First-principles data

Calculations on the reaction O-H* + LaCp3 → O-La(C5H5)2* + CpH (LaCp3 = tris(cyclopentadienyl)lanthanum) at a full inhibitor layer of aniline (bound by aniline + OH* → C6H6N* + H2O; 4.2 per nm²), less one molecule per cell, on amorphous HfO2 with 6.7 OH per nm² (1.19 nm² cell) with r2SCAN+rVV10 (remark: not checked against measurements; a surface atom is drawn up, over an unknown barrier; an unconfirmed saddle; one patch of a glass that a learned potential made) yield an apparent barrier (transition state vs. separated reactants) of 1.06 eV, an activation energy from the adsorbed state of 2.22 eV and an inhibitor-induced shift in transition-state energy (inhibited minus uninhibited surface, each at its best site) of 2.19 eV.